Simulation summary

At the r2SCAN meta-GGA level, lanthanum orthoantimonate (space group C2/c) (in the LaBiO4 lattice) shows a ⟨dNN⟩ of 2.030 Å and an average nearest-neighbor distance at the 6-coordinate Sb site of 2.086 Å.
According to r2SCAN meta-GGA, cadmium titanate (space group Cmc2_1) (in the ZnTiO3 lattice) has a ⟨dNN⟩ of 1.963 Å and an average nearest-neighbor distance at the 4-coordinate Cd site of 2.203 Å.